Computed values

Formula, Case, Functional, Remark, Result
a free-standing (010) film of 2 cation layers cut from polar orthorhombic (Pca21) Hf0.5Zr0.5O2, "polar axis c, Hf and Zr in alternate planes, bare", r²SCAN+rVV10, "not checked against measurements; the film left that phase as it relaxed, and what it became depends on the search", "effective coordination number in cation layer 1 from the surface, averaged over both faces 5.3"
vacuum-separated ZrO2 (001) slab containing 5 cation planes and constructed from the antipolar orthorhombic structure (space group Pbca), "indexed on a 10.1 × 5.3 × 5.1 Å cell, bare", r²SCAN+rVV10, not checked against measurements, "effective coordination number in cation layer 1 from the surface, averaged over both faces 5.0; effective coordination number in cation layer 2 from the surface, averaged over both faces 6.7; effective coordination number in cation layer 3 from the surface, averaged over both faces 6.8"
free-standing (101) slab of tetragonal (P42/nmc) HfO2 with 5 cation layers, "indexed on a 3.6 × 3.6 × 5.2 Å cell, at -1.5% biaxial strain, bare", r²SCAN+rVV10, not checked against measurements, "effective coordination number in cation layer 1 from the surface, averaged over both faces 6.5; effective coordination number in cation layer 2 from the surface, averaged over both faces 7.3; effective coordination number in cation layer 3 from the surface, averaged over both faces 7.1"
freestanding anatase (I41/amd) TiO2 (001) slab with 6 cation layers, "2×2 cell, with 1 NH3 taken up on each face per 57 Å² cell", r²SCAN+rVV10, not checked against measurements, "effective coordination number in cation layer 1 from the surface, averaged over both faces 4.2; effective coordination number in cation layer 2 from the surface, averaged over both faces 5.9; effective coordination number in cation layer 3 from the surface, averaged over both faces 6.0"
"unsupported MgO(100) film (NaCl structure, Fm-3m, 8 cation layers)", "2×2 cell, with 1 H2O taken up on each face per 35 Å² cell", r²SCAN+rVV10, not checked against measurements, "effective coordination number in cation layer 1 from the surface, averaged over both faces 5.2; effective coordination number in cation layer 2 from the surface, averaged over both faces 6.0; effective coordination number in cation layer 3 from the surface, averaged over both faces 6.0; effective coordination number in cation layer 4 from the surface, averaged over both faces 6.0"
a free-standing (11-20) film of 10 cation layers cut from wurtzite (P63mc) GaN, with 1 HCl taken up on each face per 29 Å² cell, r²SCAN+rVV10, not checked against measurements, "effective coordination number in cation layer 1 from the surface, averaged over both faces 3.4; effective coordination number in cation layer 2 from the surface, averaged over both faces 4.0; effective coordination number in cation layer 3 from the surface, averaged over both faces 4.0; effective coordination number in cation layer 4 from the surface, averaged over both faces 4.0; effective coordination number in cation layer 5 from the surface, averaged over both faces 4.0"
unsupported 8-cation-layer slab model of the rutile (P42/mnm) GeO2 (100) surface, bare, r²SCAN+rVV10, not checked against measurements, "effective coordination number in cation layer 1 from the surface, averaged over both faces 4.8; effective coordination number in cation layer 2 from the surface, averaged over both faces 6.0; effective coordination number in cation layer 3 from the surface, averaged over both faces 6.0; effective coordination number in cation layer 4 from the surface, averaged over both faces 6.0"